{"formula": "Ca2FeReO6", "sg": "P21/c", "case": "(010) surface, 5.5 Å film", "xc": "r²SCAN", "maximum spin magnetic moment on a single atom [μ_B]": 3.434}
{"formula": "GaInMg6Zn", "sg": "P-62c, No. 190", "xc": "GGA-PBEsol", "cell volume per atom [Å³/atom]": 20.3}
{"formula": "Cu5PdZn6", "sg": "C2/m, No. 12", "case": "Au-for-Zn substitution (Au_{Zn}) (next to 6 Cu, 2 Pd and 4 Zn), sublattice concentration 1/18", "xc": "HSE12s", "remark": "doubtful: it relaxed to a cell whose proportions differ from the given one's by over 8%", "density of states within about 0.4 eV of the Fermi energy [states/eV per atom]": 0.215}
{"formula": "S2Sc3Se(001)", "sg": "Immm, No. 71", "case": "t_film = 11.1 Å", "xc": "MS-B86bl", "remark": "doubtful: it includes the strain energy of another functional's geometry", "surface energy [J/m2]": 1.04}
{"formula": "NaSrBi", "sg": "P-62m", "case": "(10-10) surface, 14.4 Å film", "xc": "sX-LDA", "remark": "doubtful: it includes the strain energy of another functional's geometry", "surface energy [J/m2]": 0.64}
{"formula": "Ba3Pt7B2", "sg": "C2/m", "case": "Ga substituting for B, 1 in 6", "xc": "r²SCAN+SOC", "remark": "doubtful: it includes the strain energy of another functional's geometry", "substitution energy E_sub [eV]": 0.16}
{"formula": "As3Ga6NP2", "sg": "Pm, No. 6", "case": "Al-for-Ga substitution (Al_{Ga}) (site 6 of 6), sublattice concentration 1/12", "xc": "GGA-PBEsol", "substitution energy E_sub [eV]": -0.25}
{"formula": "Ra2PdO3", "sg": "Immm", "case": "(010) surface, 8.2 Å film", "xc": "MGGAC", "VBM depth below vacuum [eV]": 3.01}
{"formula": "MoS3TeV", "sg": "P3m1, No. 156", "case": "I-for-Te substitution (I_{Te}) (next to 3 Mo), I doping level: 16.7%", "xc": "rVV10", "density of states within about 0.4 eV of the Fermi energy [states/eV per atom]": 0.395, "spin polarisation in the vicinity of the Fermi level [%]": -27.73, "total spin moment per cell [μ_B]": 4.304, "maximum spin magnetic moment on a single atom [μ_B]": 0.746}
{"formula": "C6Hf2Ta3V", "sg": "C2/m, No. 12", "case": "neutral B interstitial defect (B_{i}), 36-atom supercell, referenced to the pure elements", "xc": "r²SCAN", "formation energy [eV]": 2.51}
{"formula": "Ir8MnRe", "sg": "P4/m, No. 83", "xc": "LAK", "remark": "doubtful: it includes the strain energy of another functional's geometry", "mixing enthalpy with respect to I4/m MnIr4 and I4/m ReIr4 [meV/atom]": -1.238}
{"formula": "IrNaS2", "sg": "P-3m1, No. 164", "xc": "PET-MAD-S 1.6+D3(BJ) (machine-learned potential)", "bulk modulus B [GPa]": 78}
{"formula": "CsNiBr3 (cesium nickel tribromide)", "sg": "P63/mmc, No. 194", "case": "(11-20) surface, t_film = 7.4 Å", "xc": "HSE", "surface energy [J/m2]": 0.13}
{"formula": "NaO (sodium peroxide)", "sg": "Immm, No. 71", "case": "(010) surface, t_film = 4.8 Å", "xc": "TASK", "remark": "doubtful: the result may have an error that comes from the set-up or the analysis", "computed Eg [eV]": 3.17}
{"formula": "Cr4S8Sn", "sg": "F-43m, No. 216", "xc": "r²SCAN", "ΔEf [eV per atom]": -0.92}
{"formula": "CoFe6Pd5", "sg": "Immm, No. 71", "xc": "GGA-PBEsol", "remark": "without LO-TO splitting", "top zone-centre optical mode [cm^-1]": 261}
{"formula": "Ba2CuGa7", "sg": "Cmm2, No. 35", "case": "In-for-Ga substitution (In_{Ga}) (site 2 of 5), sublattice concentration 1/21", "xc": "vdW-DF3-opt2", "remark": "doubtful: it includes the strain energy of another functional's geometry", "substitution energy E_sub [eV]": 0.29}
{"formula": "IrV3Zr2", "sg": "P63/mmc, No. 194", "case": "Hf-for-Zr substitution (Hf_{Zr}), Hf doping level: 25%", "xc": "r²SCAN+SOC", "density of states within about 0.4 eV of the Fermi energy [states/eV per atom]": 0.916}
{"formula": "Cs2IrCl4I2", "sg": "I4/mmm", "xc": "SCAN+rVV10", "remark": "doubtful: it includes the strain energy of another functional's geometry", "ΔEf [eV per atom]": -1.35}
{"formula": "Ca5SrTe6", "sg": "C2/m, No. 12", "case": "I-for-Te substitution (I_{Te}) (site 1 of 2), sublattice concentration 1/18", "xc": "r²SCAN", "cell length a [angstrom]": 7.876, "unit-cell parameter b [angstrom]": 13.65, "cell parameter along the c axis [angstrom]": 7.874, "average nearest-neighbor distance at the 6-coordinate dopant site [angstrom]": 3.340, "relative variation of the volume per atom [%]": -0.255}
{"formula": "Ir2La6RhRu", "sg": "R3, No. 146", "case": "Hf-for-La substitution (Hf_{La}) (site 2 of 2), sublattice concentration 1/18", "xc": "optB88-vdW", "density of states within about 0.4 eV of the Fermi energy [states/eV per atom]": 0.576}
{"formula": "BaIrZnIn", "sg": "R3m", "case": "neutral Ba interstitial, 32-atom cell", "xc": "r²SCAN", "largest displacement of a host atom [angstrom]": 0.440}
{"formula": "AuSbSn(001)", "sg": "P213, No. 198", "case": "t_film = 10.0 Å", "xc": "r²SCAN", "mean nearest-neighbour distance [angstrom]": 2.700, "geometric slab thickness excluding atomic radii [angstrom]": 7.963, "shortest nearest-neighbor distance [angstrom]": 2.655}
{"formula": "AuPd4Sn", "sg": "C2/m, No. 12", "xc": "r²SCAN", "cell volume per atom [Å³/atom]": 16.1}
{"formula": "Ag2CaMg4", "sg": "P42/mnm, No. 136", "case": "neutral Ca vacancy defect (Vac_{Ca}), 28-atom supercell, referenced to the pure elements", "xc": "AM05", "remark": "doubtful: it includes the strain energy of another functional's geometry", "formation energy [eV]": 2.98}
{"formula": "ordered InP0.5As0.375Sb0.125", "sg": "P3m1, No. 156", "xc": "r²SCAN", "cell length a [angstrom]": 4.274, "cell parameter along the c axis [angstrom]": 28.20}
{"formula": "Sr2Ca2Zn3", "sg": "R-3m", "xc": "optPBE-vdW", "density of states within about 0.2 eV of the Fermi energy [states/eV per atom]": 0.803}
{"formula": "Cs2K2HgSb2", "sg": "R-3m", "case": "(11-20) surface, 9.1 Å film", "xc": "PET-OMAD-S (machine-learned potential)", "surface energy [J/m2]": 0.19}
{"formula": "PtTiNb2S8", "sg": "P3m1", "case": "neutral Pt-on-S antisite (site 5 of 8), 36-atom cell, from the pure elements", "xc": "PET-OMAD-S (machine-learned potential)", "remark": "doubtful: it includes the strain energy of another functional's geometry", "formation energy [eV]": 2.28}
{"formula": "Al2InZn2(100)", "sg": "I4/mmm, No. 139", "case": "t_film = 7.9 Å", "xc": "BEEF-vdW", "remark": "doubtful", "density of states within about 0.2 eV of the Fermi energy [states/eV per atom]": 0.367}
{"formula": "stannite Ag2CdS4Sn", "case": "P-for-S substitution (P_{S}), sublattice concentration 1/16", "xc": "PBEsol+D3", "remark": "doubtful: it includes the strain energy of another functional's geometry", "substitution energy E_sub [eV]": 1.51}
{"formula": "CMoNbRu(11-20)", "sg": "P-6m2, No. 187", "case": "t_film = 7.5 Å", "xc": "GGA-PBEsol", "density of states within about 0.2 eV of the Fermi energy [states/eV per atom]": 0.776}